Simulation summary

hexagonal AlLaMg in P6₃mc; DFT (r2SCAN); reflectance at 450 nm 58 %; reflectance at 550 nm 60 %; reflectance at 633 nm 51 %; reflectance at 650 nm 51 %
tetragonal Au₆Pd₂Sn in P4₂/mnm; DFT (r2SCAN); reflectance at 450 nm 49 %; reflectance at 550 nm 55 %; reflectance at 633 nm 65 %; reflectance at 650 nm 66 %
tetragonal GeRu₅Ta₄ in P4/mmm; DFT (r2SCAN); reflectance at 450 nm 55 %; reflectance at 550 nm 51 %; reflectance at 633 nm 49 %; reflectance at 650 nm 49 %
monoclinic As₂GeS₃Y₆ in C2/m; DFT (r2SCAN); reflectance at 450 nm 28 %; reflectance at 550 nm 26 %; reflectance at 633 nm 27 %; reflectance at 650 nm 27 %
orthorhombic BPdTi in Cmcm; DFT (r2SCAN); reflectance at 450 nm 50 %; reflectance at 550 nm 54 %; reflectance at 633 nm 55 %; reflectance at 650 nm 55 %
orthorhombic Ge₂LaRh in Immm; DFT (r2SCAN); reflectance at 450 nm 44 %; reflectance at 550 nm 48 %; reflectance at 633 nm 46 %; reflectance at 650 nm 46 %
monoclinic Al₃Ba₂Cu₂ in C2/m; DFT (r2SCAN); reflectance at 450 nm 53 %; reflectance at 550 nm 52 %; reflectance at 633 nm 51 %; reflectance at 650 nm 51 %
La3ZrP5 in P63/mcm; DFT (r2SCAN); reflectance at 450 nm 43 %; reflectance at 550 nm 43 %; reflectance at 633 nm 43 %; reflectance at 650 nm 43 %
cubic Ba₃PdSr in Pm3̄m; DFT (r2SCAN); reflectance at 450 nm 34 %; reflectance at 550 nm 56 %; reflectance at 633 nm 65 %; reflectance at 650 nm 63 %
Ca2MgPt4Sn3 in P-4m2; DFT (r2SCAN); reflectance at 450 nm 43 %; reflectance at 550 nm 57 %; reflectance at 633 nm 63 %; reflectance at 650 nm 66 %
hexagonal CaMg₆Zn₆ in P6/mmm; DFT (r2SCAN); reflectance at 450 nm 80 %; reflectance at 550 nm 79 %; reflectance at 633 nm 78 %; reflectance at 650 nm 78 %
Mg3PtIn in C2/m; DFT (r2SCAN); reflectance at 450 nm 67 %; reflectance at 550 nm 64 %; reflectance at 633 nm 64 %; reflectance at 650 nm 64 %
tetragonal AuGa₂Rh₂ in P4/mbm; DFT (r2SCAN); reflectance at 450 nm 39 %; reflectance at 550 nm 49 %; reflectance at 633 nm 57 %; reflectance at 650 nm 59 %
monoclinic In₂IrSr₂ in C2/m; DFT (r2SCAN); reflectance at 450 nm 51 %; reflectance at 550 nm 53 %; reflectance at 633 nm 51 %; reflectance at 650 nm 51 %
orthorhombic In₇Sn₅ in Pmm2; DFT (r2SCAN); reflectance at 450 nm 88 %; reflectance at 550 nm 88 %; reflectance at 633 nm 87 %; reflectance at 650 nm 87 %
tetragonal Al₂Ni₉Ti in P4/mmm; DFT (r2SCAN); reflectance at 450 nm 62 %; reflectance at 550 nm 65 %; reflectance at 633 nm 68 %; reflectance at 650 nm 69 %